Calculated properties

r2SCAN meta-GGA gives IrAsS (Pca2₁) an n-type DOS effective mass of 0.65 m_0, a NC (300 K) of 1.3e+19 cm⁻³, an energy offset of the second conduction band from the first of 0.67 eV, a hole effective mass mp* of 0.78 m_0, a valence-band density-of-states effective mass of 3.1 m_0 and a valence-band effective DOS at room temperature of 1.4e+20 cm⁻³.